rev-vdW-DF2 gives CH3O* on CO-precovered Mo(321), 9.0 CO nm⁻² (in-plane cell area 1.11 nm²) (remark: the layer has a lower arrangement that the search missed; the search may have missed a lower arrangement of the layer) a minimum bond length from adsorbed-species oxygen to surface molybdenum of 2.09 Å, a C–H bond length in the adsorbate of 1.10 Å and a C–O bond length in the adsorbate of 1.45 Å.